TiCrS3 (space group R-3); r2SCAN with spin–orbit coupling; MAE density: -0.023 MJ/m³; magnetic anisotropy energy (MAE): -0.0063 meV per magnetic atom
ZrVAl (space group Imma); r2SCAN meta-GGA; mean spins by Hirshfeld partitioning (V): 1.89 μB
Magnéli phase V4O7, based on the r²SCAN + U crystal structure; r2SCAN+DMFT at 600 K, paramagnetic; theoretical bandgap: 0.5 eV; vs observed: band gap = 0.15 eV
ZnIr9Fe2 (space group P4/mmm); r2SCAN with spin–orbit coupling; MAE density: 4.96 MJ/m³; magnetic anisotropy energy (MAE): 2.6 meV per magnetic atom
alpha-cristobalite GeO2, Cr_Ge defect, under the most favorable growth conditions for the defect; r2SCAN with HSE06 band edges; formation energy ΔEf with the Fermi level at the center of the bandgap: 1.17 eV
BiSn2Ca5 (space group I4/mcm); r2SCAN meta-GGA; theoretical smallest direct band-gap energy Eg,dir: 0.32 eV; theoretical E_gap with SO coupling: 0.19 eV
NaBa3TaO6 (space group R-3c), W on Ta's site; r2SCAN with HSE06 band edges; 0–0 transition energy for hole capture starting from charge state 0: 3.96 eV; reorganisation energy λ for hole capture by a centre of charge 0: 0.95 eV; avg. phonon energy (h⁺ capture at q = 0): 73 meV; Huang–Rhys factor (lower bound) for hole capture in the 0 charge state: 13.0; classical NMP hole-capture barrier (initial charge state 0): 2.40 eV; peak emission energy Eem for hole capture at charge 0 (if radiative): 3.01 eV
In4HgP4S (space group R3m); r2SCAN+rVV10; root-mean-square displacement of Hg along one axis at 0 K: 0.047 Å; root-mean-square displacement of In along one axis at 0 K: 0.041 Å; root-mean-square displacement of P along one axis at 0 K: 0.050 Å; root-mean-square displacement of S along one axis at 0 K: 0.054 Å
Bi3ScS6 (space group P21/m); HSE06 with spin–orbit coupling; thermopower S at 600 K (undoped, direction of second-highest electrical conductivity): 23 μV K⁻¹
6H-perovskite Ir2TiBa3O9; r2SCAN meta-GGA; magnitude of ms(Ir) with SOC: 0.31 Bohr magnetons
IrNiSrP2 (space group I-4m2); r2SCAN meta-GGA; Vzz at the Ir nucleus: 2.09 ×10²¹ V/m²; asymmetry parameter of the electric field gradient at Ir: 0.00; Ir NQCC (absolute value): 41.3 MHz; highest Ir NQR frequency: 20.6 MHz
IrCaPN (space group P4/nmm); r2SCAN meta-GGA; Vzz at the Ir nucleus: 4.43 ×10²¹ V/m²; asymmetry parameter of the electric field gradient at Ir: 0.00
IrNiSr3O6 (space group R-3c); r2SCAN+U; Vzz at the Ir nucleus: -25.7 ×10²¹ V/m²; asymmetry parameter of the electric field gradient at Ir: 0.37; Ir NQCC (absolute value): 506 MHz; highest Ir NQR frequency: 259 MHz
Co7Ti2 (space group Fmmm); r2SCAN with spin–orbit coupling; Ti orbital magnetic moment (spin quantization axis along c): -0.027 Bohr magnetons; μ_orb of Ti (spins ∥ a): -0.029 Bohr magnetons
Pt2SrBaAs2 (space group P-3m1); r2SCAN+rVV10; luminous transmittance T_lum for a 10 nm thin film: 50 %
Ba5AgIn2 (space group I4/mcm); r2SCAN meta-GGA; cohesive energy per atom: 2.57 eV per atom; density of states at the Fermi level: 0.93 per eV per atom; bare linear specific-heat coefficient γb: 17.44 mJ/(mol K²); mass density: 4.74 g/cm³
Ba8NiAgAu2 (space group P2/m), 197Au Mössbauer spectrum; r2SCAN meta-GGA; quadrupole splitting ΔEQ of Au: 0.55 mm/s; Vzz at the Au nucleus: 4.70 ×10²¹ V/m²; asymmetry parameter of the electric field gradient at Au: 0.81
triclinic NbBiO4, Nb_Bi defect, 2i site, fractional coordinates 0.22, 0.17, 0.13, growth regime where this defect forms most readily; r2SCAN with HSE06 band edges; defect formation energy ΔHD,q (q = +2, EF = EV): -3.91 eV; defect formation energy ΔHD,q (q = +1, EF = EV): -0.66 eV; defect formation energy ΔHD,q (q = 0, EF = EV): 2.59 eV; defect formation energy ΔHD,q (q = -1, EF = EV): 6.28 eV
V2RuKO8 (space group C2/m); r2SCAN meta-GGA; hole effective mass along the b axis: 2.3 m₀; hole effective mass at 20° from the a axis: 18 m₀
ZrCoPt2 (space group I4/mmm); r2SCAN with spin–orbit coupling; Pt orbital magnetic moment (spin quantization axis along c): 0.031 Bohr magnetons; μ_orb of Zr (spins ∥ a): -0.020 Bohr magnetons
ZnTiN2 (space group Pna21); r2SCAN meta-GGA; rms vibrational amplitude of N in the a direction at 298 K: 0.074 Å; rms vibrational amplitude of N in the b direction at 298 K: 0.073 Å; rms thermal displacement of N atoms parallel to c at 298 K: 0.078 Å
CaPt2Ge2 (space group C2/m); r2SCAN meta-GGA; Vzz at the Pt nucleus: 14.0 ×10²¹ V/m²; asymmetry parameter of the electric field gradient at Pt: 0.21
CuPS3 (space group C2/m); r2SCAN meta-GGA; polaron-renormalised hole mass: 1.9 m₀
Ba2MgB2O6 (space group R-3m), K_Ba defect, under the most favorable growth conditions for the defect; r2SCAN with HSE06 band edges (remark: further charges may be stable); formation energy ΔEf with the Fermi level at the center of the bandgap: -1.16 eV
InScMnF6 (space group P312); r2SCAN+U; rms thermal displacement of F atoms parallel to c at 298 K: 0.205 Å; rms vibrational amplitude of fluorine in a direction perpendicular to c at 298 K: 0.178 Å
SnBi2SrS6 (space group R3); r2SCAN+rVV10; rms thermal displacement of Sr atoms parallel to c at 298 K: 0.133 Å; rms vibrational amplitude of strontium in a direction perpendicular to c at 298 K: 0.127 Å; rms thermal displacement of Bi atoms parallel to c at 298 K: 0.121 Å; rms vibrational amplitude of bismuth in a direction perpendicular to c at 298 K: 0.122 Å; rms thermal displacement of Sn atoms parallel to c at 298 K: 0.110 Å; rms vibrational amplitude of tin in a direction perpendicular to c at 298 K: 0.104 Å
CaFeIrC2 (space group Cm), 193Ir Mössbauer spectrum; r2SCAN meta-GGA; quadrupole splitting ΔEQ of Ir: 3.53 mm/s; Vzz at the Ir nucleus: 22.1 ×10²¹ V/m²; asymmetry parameter of the electric field gradient at Ir: 0.46
Ag2Cl13 (space group P-1); r2SCAN+rVV10; net magnetic moment μ: 0.0 Bohr magnetons per atom
AlFe5 (space group C2/m); r2SCAN with spin–orbit coupling; MAE density: 0.17 MJ/m³; magnetic anisotropy energy (MAE): 0.016 meV per magnetic atom; μ₀H_K: 0.22 T; magnetic hardness parameter: 0.23; theoretical (BH)_max: 311 kJ/m³
Fr8I3Br4 (space group C2/m); r2SCAN+rVV10; spin polarization at the Fermi level: 87 %
YKTe2 (space group R-3m); HSE06 with spin–orbit coupling; intrinsic a-axis thermopower at 900 K: 47 μV K⁻¹
Sc4CN (space group C2/m); r2SCAN meta-GGA; ΔHf: -1.0 eV per atom